DFT results

At the r2SCAN level, the (102) surface of Cu2BeSiS4 [I-42m] (ending in Cu2BeSiS4 over Cu2BeSiS4) shows a theoretical E_g,surf of 0.64 eV.
According to r²SCAN with HSE06 band edges, a N monovacancy in molybdenum dinitride (MoN2) [P63/mmc] has a free-to-bound emission linewidth at 300 K (electron capture in charge state 0) of 0.18 eV.
At the r²SCAN+rVV10 level, LiUBr4 [C2/m] shows a monolayer electron affinity χ of 3.51 eV, a monolayer thickness between outermost atomic centers of 3.30 Å, an interlayer spacing in the crystal of 6.29 Å and a nearest atom-pair distance across the interlayer gap of 3.91 Å.
At the r2SCAN level, the (100) surface of YbPdGa [Pnma] (ending in Yb over Ga) shows an electron work function of 2.6 eV.